When an O atom (bonded to 1 In, 1 Ga and 1 Zn; 3.29 Å from the defect) at interstitial H (charge +1; as a hydroxyl; nearest metals Ga at 2.5 Å, Ga at 2.6 Å, Ga at 2.7 Å, In at 2.8 Å and Zn at 2.8 Å) in a-InGaZnO4 (cooling rate 270 K/ps) is calculated with r2SCAN (remark: such values missed their lab check; a learned potential made the glass), the ¹⁷O quadrupolar coupling constant C_Q is 4.04 MHz and the η (EFG) is 0.81.

When the reaction [C7H17NO2Si]H* + Ru(EtCp)2 → [C7H17NO2Si]Ru(EtCp)* + EtCpH (Ru(EtCp)2 = bis(ethylcyclopentadienyl)ruthenium) at a full inhibitor layer of (3-aminopropyl)triethoxysilane (bound by APTES + H* → SiC7H18NO2* + C2H6O; 1.4 per nm²) on amorphous SiO2 with 4.1 OH per nm² (1.45 nm² cell, gas at 10 Pa) is calculated with transition-state theory on optB88-vdW//r2SCAN+rVV10 (remark: not checked against measurements; an unconfirmed saddle; one patch of a glass that a learned potential made; the separated products may be too high; the slab has a lower form; with estimated vibrations), the log10 of the site-normalised net rate (s⁻¹) at 150 °C, parallel reactions not considered is -24.2, the log10 of the site-normalised net rate (s⁻¹) at 250 °C, parallel reactions not considered is -19.3 and the log10 of the site-normalised net rate (s⁻¹) at 350 °C, parallel reactions not considered is -16.0.

When the aqueous reaction SiF(GeH3)3 + H2O2 → SiF(GeH3)2(OGeH3) + H2O (undissociated molecules at 1 mol/L in pure water, no explicit solvent) is calculated with PBE0-D3(BJ)/SMD//B3LYP-D4 (remark: checked against only a few measurements), the Gibbs free energy of reaction at 25 °C is -426.3 kJ mol⁻¹.

We ran HSE06 ΔSCF on r2SCAN geometries on an In atom (with a share of the trapped electrons; neighbours O at 2.10, 2.17, 2.40 and 2.64 Å; nearest metal In at 3.02 Å; 4.35 Å from the defect) at interstitial H (charge -1; as a hydroxyl; nearest metals Ga at 2.4 Å, Ga at 2.4 Å, Ga at 2.6 Å, In at 2.9 Å and In at 3.1 Å) in amorphous In-Ga oxide (In:Ga = 1:1) (remark: not checked against measurements; a learned potential made the glass; it may ionize in a larger cell; metals trap two of the electrons, and in HSE06 such forms are almost never as stable as charge +1; includes a lasting rearrangement of the glass; without the cell's charged background, about 0.2 eV higher per unit of positive charge) and found that its indium 3d core-level binding energy minus its mean value in the film without defects is -0.65 eV.

When gaseous LaCl3(NH3)⁻ (doublet, anion of: amminetrichlorolanthanum) is calculated with ωB97X-D3(BJ), the Hirshfeld charge q(La) is 0.19 e, the lowest Hirshfeld (stockholder) charge at any one chlorine centre is -0.43 e, the most positive Hirshfeld charge on a single Cl atom is -0.42 e, the stockholder (Hirshfeld) charge on the ammine group is 0.09 e, the La Hirshfeld spin population is 0.88 and the Hirshfeld spin population per Cl atom is 0.01.

We ran r2SCAN-D4//PBE0-D3(BJ) on the gas-phase reaction Ge(dmap)2 + H2O → Ge(OH)(dmap) + Hdmap (dmap: 1-dimethylamino-2-propoxo) (remark: not checked against measurements; the barrier from the reactants' complex may be much higher) and found that its one-step activation enthalpy at 298 K relative to the separated reactants is 44.7 kJ mol⁻¹.

We ran RPBE ΔSCF on r2SCAN+rVV10 geometries on a surface Al atom (bonded to 6 Ru and 2 Al, and to Nb of the adsorbate; 0.3 Å below the adsorbate-free surface's top heavy atom) beside intact adsorbed NbCl5 on clean RuAl(110) slab (coverage 1.00 per nm²) (remark: its lab check passed, but had no case like this; its calibration, in a metal, may not carry over; at best metastable, as a reacted form is lower) and found that its Al 2p3/2 XPS peak position on a Fermi-referenced binding-energy scale calibrated with one measured line is 71.46 eV.

We ran PBE0-D3(BJ) on gaseous SbMe2(OSiMe3) and found that its R(Sb-C), central atom-ligand is 2.140 Å, its R(Sb-O), central atom-ligand is 1.969 Å, its intrinsic atomic orbital (IAO) charge of the central Sb atom is 1.00 e and its net Bader charge on the Sb center is 1.37 e.

We ran r2SCAN+rVV10 on polar orthorhombic (Pca21) HfO2 with Gd on 3.12% of the cation sites and Ta on 3.12% of the cation sites (stress-free, one quasi-random Hf30GdTaO64 cell) and found that its effective coordination number of oxygen is 3.4 and its average bond distance of O to its bonded neighbors is 2.130 Å.

We ran r2SCAN + T-matrix and Boltzmann transport on the point defect N_O in α-Al2O3 (No. 167) (charge -1, no free-carrier scattering, 1e20 defects/cm³) (remark: this method missed its lab check on dopants that give free carriers; the defect's scattering is probably a little low) and found that its avg. phonon-defect relaxation rate 1/τ_def (f = 2 THz) is 0.022 ns⁻¹, its avg. phonon-defect relaxation rate 1/τ_def (f = 3 THz) is 0.13 ns⁻¹, its avg. phonon-defect relaxation rate 1/τ_def (f = 4 THz) is 0.50 ns⁻¹, its avg. phonon-defect relaxation rate 1/τ_def (f = 6 THz) is 5.4 ns⁻¹, its avg. phonon-defect relaxation rate 1/τ_def (f = 8 THz) is 25 ns⁻¹ and its avg. phonon-defect relaxation rate 1/τ_def (f = 12 THz) is 72 ns⁻¹.

We ran r2SCAN-D4//ωB97X-D3(BJ) on the gas-phase ligand exchange WH2Cp2 + AlCl3 → WHCp2Cl + AlHCl2 (remark: not checked against measurements) and found that its ΔH_rxn at 298 K is 82.3 kJ mol⁻¹.

We ran optB88-vdW//rev-vdW-DF2 on the elementary step SiBr2N(CH3)2(ad) → N(CH3)2(ad) + SiBr2(ad) on TiSi(210) terminated by Si atoms (axis order b < c < a) (remark: not checked against measurements) and found that its reaction energy E_rxn, non-interacting separate adsorbates is 0.27 eV.